Simulation summary

| Crystal | Symmetry | Functional | Formation energy [eV per atom] |
|---|---|---|---|
| Y2CoAgO6 | R-3, rhombohedral | r2SCAN | -2.25 |